| crystal | space group | system | functional | remark | result |
|---|---|---|---|---|---|
| AuCu | P4/mmm, #123 | cleavage along the (110) plane, L10 structure, with a stepped cut in a cell of 2.84 × 7.18 Å | PBEsol on rescaled r2SCAN geometries | not checked against measurements | relaxed W_sep (two-surface total, lowest-energy r2SCAN geometry found) 2.84 J/m^2 |
| ruthenium | P63/mmc, #194 | cleavage along a (0001) plane doped with Hf at Ru sites, Hf areal density 3.95 nm⁻², i.e. 1 per 4 in-plane primitive cells, uncharged cell, interlayer spacing 2.13 Å at the cut | r2SCAN meta-GGA | not checked against measurements | relaxed W_sep (total for the two surfaces) 5.31 J/m^2 |
| Mo | Im-3m | cleavage through a sheet of In on Mo sites in the (100) plane, 2.52 In per nm² or 1 per 4 primitive cells of the plane, neutral cell, cut between atomic planes 1.58 Å apart | PBEsol on rescaled r2SCAN geometries | not checked against measurements; may be of another magnetic state | relaxed W_sep (total for the two surfaces) 5.85 J/m^2 |
| SnAu | P63/mmc, #194 | cleavage along the (10-10) plane, NiAs type structure, separation across a 1.26 Å gap, Sn/Sn terminations | RPBE on rescaled r2SCAN geometries | not checked against measurements | work of cleavage into two relaxed (1×1) surfaces 0.772 J/m^2; sum of the unrelaxed surface energies of the two cleavage faces (γ1 + γ2) 0.855 J/m^2; ideal cleavage strength (rigid separation, estimated at the opening where the r2SCAN stress peaks) 6.41 GPa |
| zinc | P63/mmc, #194 | cleavage along the (11-20) plane, cut across the 1.30 Å interlayer gap | PBEsol on rescaled r2SCAN geometries | not checked against measurements; may depend on the slab's thickness | work of cleavage into two relaxed (1×1) surfaces 2.23 J/m^2 |
| tungsten disulfide | P63/mmc, #194 | cleavage along the (0001) plane, 2H polytype, cleavage across the 3.12 Å gap between adjacent S planes | rev-vdW-DF2 on rescaled r2SCAN+rVV10 geometries | not checked against measurements | work of cleavage into two relaxed (1×1) surfaces 0.374 J/m^2; sum of the unrelaxed surface energies of the two cleavage faces (γ1 + γ2) 0.374 J/m^2; maximum cohesive stress σ_max for rigid separation, estimated at the r2SCAN+rVV10 peak position 1.85 GPa |
| Rh | Fm-3m | cleavage through a sheet of Y on Rh sites in the (111) plane, 4.0 Y per nm² or 1 per 4 primitive cells of the plane, neutral cell, cut between atomic planes 2.19 Å apart | r2SCAN meta-GGA | not checked against measurements; r2SCAN probably overstates the clean faces' magnetism | relaxed W_sep (total for the two surfaces) 3.67 J/m^2 |